DFT (PBEsol) predicts that polar orthorhombic (Pca21) Hf0.5Zr0.5O2 with La on 6.25% of the cation sites, compensating vacancies on 1.56% of the O sites and uncompensated vacancies on 3.12% of the O sites (stress-free, one quasi-random Hf15Zr15La2O61 cell, uniform polarization reversal with oxygen crossing the cation planes, through Pbcm) (remark: not checked against measurements) has a polarization reversal barrier of 122.3 meV per formula unit, a reaction energy of polarization switching, E_final − E_initial, without dopant rearrangement of 10.0 meV per formula unit and a Ps = ΔP/2 along the c axis of 63.3 μC/cm2. HSE06 hybrid DFT predicts that the silicon–vacancy complex (Si_Y–V_O) in C-type Y2O3 (charge +2, spin 1/2, on the Y site with 6 O at a mean 2.28 Å, about C1 symmetry, nucleus: O with 4 Y at 2.19 to 2.34 Å, 2.19 Å from the atom with the most spin) has a ¹⁷O isotropic hyperfine coupling constant of -19.7 MHz, a ¹⁷O anisotropic hfi parameter (A∥ − a)/2 of -4.60 MHz, an integrated spin magnetization in the atom's Voronoi volume of 0.072 electrons, an integrated s spin density inside the atomic PAW sphere of 0.002 electrons and a p-projected spin magnetization within the atom's PAW sphere of 0.020 electrons. HSE06-D3(BJ)//r2SCAN+rVV10 with a ωB97M-V cluster correction predicts that the etch step (*O)3SiF + HF(g) → (*O)2SiF2 + *OH (HF breaking the Si-O back bond) on a-SiO2 with a surface fluorine concentration of 4.1 at./nm² (cleavage of the 1.64 Å bond of the Si initially coordinated by F at 1.56 Å and O at 1.61, 1.62 and 1.64 Å, cell area 1.45 nm²) (remark: r2SCAN+rVV10 missed its lab check on barriers; one patch of a glass that a learned potential made; one site of one small amorphous model; the surface is metastable, as it has a lower form) has a barrier height ΔE‡ above the adsorbed pre-reaction complex of 1.29 eV, a ΔETS vs. isolated reactants of 1.03 eV, a back-reaction barrier of 2.22 eV and an effective barrier (largest energy rise from an earlier to a later state along the pathway) of 1.29 eV. r2SCAN meta-GGA gives ruthenium diffusing by the vacancy mechanism in Al3Nb (I4/mmm) (starting from an Ru_Al–V_Al pair, whose minimum-energy arrangement puts Ru on the Nb sublattice) a QTAIM charge of Ru in the ground-state configuration of -2.82 e, a local magnetic moment on Ru in the most stable configuration of 0.4 μB, a defect-induced volume change upon relaxation, lowest-energy state of -4.6 Å^3, a shortest Ru-Al distance in the lowest-energy state of 2.53 Å and a shortest Ru-Nb distance in the lowest-energy state of 2.72 Å. PW6B95-D3(BJ)//ωB97X-D3(BJ) predicts that the gas-phase ligand exchange Rh(EtCp)(chd) + AlCl3 → Rh(chd)Cl + Al(EtCp)Cl2 (chd: 1,3-cyclohexadiene) (remark: not checked against measurements) has a singlet TS enthalpy at 298 K with respect to the isolated reactants (step 1 of 2) of -22.9 kJ mol⁻¹. DFT (PBEsol) predicts that the band of the O-C stretch of CH2 bonded to O and Ru (mixed with the wag of CH2 bonded to O and Ru; one mode per cell) at the reacting site after the step OMe* → H2C=O* + H* (earlier: OMe is adsorbed alone) on pristine Ru(0001) (simulation cell of 1.0 nm²) (remark: not checked against measurements; the product may have lower forms) has an out-of-plane IR intensity per cell of 1.8 km/mol. HSE06-D3//r2SCAN+rVV10 gives NO on a Si0.5Ge0.5(100) slab with Si-bound OH and Ge-bound H on each dimer, on alternating sides of the row (molecularly adsorbed at 0.82 per nm²) (remark: not checked against measurements; one random arrangement of the alloy; at best metastable, as a reacted form is lower in r2SCAN+rVV10) an Ead (negative values indicate attraction to the surface) of -0.11 eV. r2SCAN molecular dynamics gives the P PKA in GaP (F-43m) (individual trajectory, 144-atom cell, T = 0 K, struck atom bound to 4 Ga atoms and given 11.9 eV of kinetic energy, directed about 3° from [111] and 68° from the direction of a bonding partner, Ga atom 4.0 Å forward along the recoil axis at a lateral offset of 2.0 Å) an E_pot(t = 435 fs) − E_pot(perfect crystal) of 8.60 eV and an E_pot(t = 651.94 fs) − E_pot(perfect crystal) of 7.19 eV. RPBE//r2SCAN+rVV10 predicts that the reaction As(CH3)3(g) → As(CH3)2* + CH3* (dissociative adsorption; As(CH3)2 goes to the P atom and CH3 to the In atom) at two bonded surface atoms (bare In and bare P) on clean (110) surface of InP (simulation cell of area 1.47 nm²) (remark: not checked against measurements) has a binding energy of the reactant to the surface (negative if bound) of -0.26 eV and a product energy relative to the isolated reactants of -0.01 eV. r2SCAN+rVV10 gives one C atom on free-standing graphene with a divacancy rebuilt as three pentagons and three heptagons (transition-state structure for through-plane transport) (remark: bonds of the sheet break open; changing places with one of the sheet's atoms may be far easier) a highest harmonic vibrational frequency of the guest (sheet fixed) of 1544 cm^-1, a 2nd highest guest harmonic frequency in the rigid-sheet approximation of 887 cm^-1 and a 3rd highest harmonic normal-mode frequency of the guest with all host atoms frozen of 212 cm^-1. r2SCAN+rVV10 + harmonic transition-state theory on rescaled rev-vdW-DF2 geometries and vibrations predicts that F in-diffusion at the Ni-terminated δ-Ni2Si(100) surface (axes b < a < c, 1.9 F atoms/nm², from its most stable site on the surface to that up to 2.15 Å deep) (remark: not checked against measurements; rough, as the saddle is mainly a motion of other atoms; the saddle leads to a state with a displaced host atom) has a decimal logarithm of the rate constant k in reciprocal seconds at 200 °C of -29.6, a decimal logarithm of the rate constant k in reciprocal seconds at 300 °C of -22.3 and a decimal logarithm of the rate constant k in reciprocal seconds at 400 °C of -17.2. harmonic transition-state theory on RPBE//rev-vdW-DF2 gives the reaction NH* → H* + N* on Al/Co-terminated CoAl(110) precovered with 14.3 Al per nm² (A = 0.91 nm²) (remark: the surface itself rearranges) a log₁₀(k_−1/s⁻¹), reverse step, per site with θ = 1 for each reacting adsorbate, T = 300 °C of -2.6. RPBE//r2SCAN+rVV10 predicts that the reaction Al-N-H* + BCl3 → Al-N-BCl2* + HCl (next cycle's ligand exchange; following N-H* + AlMe3 → N-AlMe2* + CH4 and then N-AlMe2* + NH3 → N-AlMe(NH2)* + CH4 and then N-AlMe(NH2)* + NH3 → N-Al(NH2)2* + CH4; the grafted Al is bonded to one N and two NH2 of the surface) on β-Si3N4(0001) with 6.0 NH2 and 6.0 NH per nm² (1.50 nm² cell) (remark: r2SCAN+rVV10 missed its lab check on barriers) has an intrinsic activation energy (adsorbed state to transition state) of 0.84 eV, a ΔETS (vs. separated reactants) of -0.37 eV, an Ea,rev (from adsorbed products) of 0.06 eV and an overall barrier height including desorption, max(Ej − Ei) over all states i and later states j of 0.84 eV. r2SCAN+rVV10 gives one H atom on free-standing graphene with a 21.8° tilt boundary of pentagons and heptagons (at the transition state for passing through) (remark: bonds of the sheet break open) a distance along the surface normal from the sheet mid-plane of 0.03 Å, an atoms-in-molecules (Bader) charge of the hydrogen atom of 0.13 e, a site-projected magnetic moment of H inside its PAW sphere of 0.02 μB, a distance d(H–C) from the guest H to the sheet's closest C of 1.13 Å, a maximum atomic displacement Δr_max within the membrane of 1.13 Å and a sheet deformation energy of 4.12 eV. DD-RSH-CAM predicts that a vanadium-on-aluminum substitution in rhombohedral AlF3 (remark: a further charge may be stable; the carriers may be the host's own; a charge may not be stable; this method missed its lab check) has a most positive stable charge state of 2 e. PBEsol on r2SCAN geometries gives tungsten diffusing interstitially in NbB2 (P6/mmm) (remark: not checked against measurements) an energy of the true interstitial relative to the lowest-energy configuration, in which it occupies a host site of 1.28 eV. ωB97X-D3(BJ) predicts that the gas-phase ligand transfer PtH(CH3)(1,5-cod) + BH3 → PtH2(1,5-cod) + BH2CH3 (cod: 1,5-cyclooctadiene) has an activation entropy ΔS‡ at 298 K and 1 bar for the singlet pathway from isolated reactants of -159.9 J/(mol K) and a zero-point energy of the singlet transition state relative to the separated reactants of 11.9 kJ mol⁻¹. rev-vdW-DF2 gives SiH2CH3 adsorbed on Si-terminated PtSi(011) (axes b < a < c) precovered with 3.8 CH3 per nm² (1.58 nm² cell) a shortest silicon-silicon bond from adsorbate to surface of 2.35 Å, an intramolecular C–H bond length of the adsorbed species of 1.10 Å, an intramolecular C–Si bond length of the adsorbed species of 1.88 Å and an intramolecular Si–H bond length of the adsorbed species of 1.50 Å. r2SCAN+rVV10 on rescaled r2SCAN geometries gives P at a vacancy trap site in Al (Fm-3m) (remark: not checked against measurements) a log10 of the vacancy-to-host-atom ratio at which half of the phosphorus is trapped at 100 °C of -39.0, a log10 of the vacancy-to-host-atom ratio at which half of the phosphorus is trapped at 400 °C of -22.0 and a log10 of the vacancy-to-host-atom ratio at which half of the phosphorus is trapped at 800 °C of -14.2. RPBE//rev-vdW-DF2 gives the reaction Rh(hfac)(CO)2* → Rh(CO)2* + hfac* on Rh(111) precovered with 2.5 I per nm² (1.57 nm² cell, hfac: hexafluoroacetylacetonate) (remark: the barrier may be too high, as the path starts above the reactants' lowest state; the reactant is unbound in this method, so this means little) a forward barrier Ea,fwd, referenced to the adsorbed reactant of 0.77 eV. rev-vdW-DF2 gives Sc in place of one Al atom 2.7 Å below the Al-terminated γ-TiAl(110) surface (indices of the four-atom cell) (remark: this method missed its lab check on pure metals) an E_sub (Sc replacing Al, solid Sc and Al as references) of 1.47 eV and a seg. energy (ref. like site at depth 5.5 Å, negative favors this site) of -0.05 eV. r2SCAN meta-GGA gives interstitial Ta in cubic La2O3 (Ia-3) a distance between Ta and its nearest neighbor O in the +5 charge state of 2.00 Å, a distance between Ta and its nearest neighbor O in the +4 charge state of 2.01 Å, a distance between Ta and its nearest neighbor O in the +3 charge state of 2.14 Å, a distance between Ta and its nearest neighbor O in the +2 charge state of 2.25 Å, a distance between Ta and its nearest neighbor O in the +1 charge state of 2.27 Å and a distance between Ta and its nearest neighbor O in the 0 charge state of 2.31 Å. r2SCAN+rVV10//rev-vdW-DF2 predicts that the reaction SiHCl3* → SiHCl2* + Cl* on Si-terminated NiSi2(111) precovered with 1.7 PF3 per nm² (1.15 nm² cell) (remark: the same calculation in rev-vdW-DF2 missed its lab check on clean surfaces' barriers; DFT didn't follow the whole path; it binds differently on the clean surface) has a transition-state destabilization relative to the clean surface, both energies referenced to the gas (positive = less stable) of -0.09 eV. HISS gives F_O in amorphous In-Ga-Zn-O (In:Ga:Zn = 2:3:1) (fourfold oxygen site, bonds before substitution 1.88 and 2.02 Å to Ga, 2.12 Å to Zn and 2.22 Å to In, εF at the CBM, ½F2 and ½O2 as references) (remark: a learned potential made the glass; not checked against measurements; one site in one model; includes a lasting rearrangement of the glass) an E_form, charge state +1 of -0.73 eV.